Simulation summary

Calculations on La_Si in the vicinity of the Si₄O₅N₂/Si(001) interface (1.5 Å from interface 2 in a-Si₄O₅N₂, coordinated by 1 N and 3 O) with HSE06 hybrid DFT (remark: one site in one model; this method missed its lab check) yield a vertical charge transition level above the Si VBM (charge 0 → -1) of 0.75 eV, an ionic relaxation energy in charge state -1 after a vertical transition from charge state 0 of 0.27 eV and a configuration-coordinate difference ΔQ between the 0 and -1 charge states of 2.6 amu^½ Å.

With HSE06 hybrid DFT, we obtain for a Si vacancy near the interface of Hf0.5Zr0.5O2/SiO2 on Si(001) (7.2 Å into the Si from interface 1, the upper (001) face of Si against SiO2, at a site bonded to 4 Si) (remark: one site in one model; the defect moves or rebonds away from this site; this method missed its lab check; includes rebonding) a vertical charge transition level above the Si VBM (charge -1 → -2) of 0.97 eV, an ionic relaxation energy in charge state -2 after a vertical transition from charge state -1 of 0.03 eV, a vertical charge transition level above the Si VBM (charge -2 → -1) of 0.68 eV, an ionic relaxation energy in charge state -1 after a vertical transition from charge state -2 of 0.27 eV and a configuration-coordinate difference ΔQ between the -1 and -2 charge states of 3.9 amu^½ Å.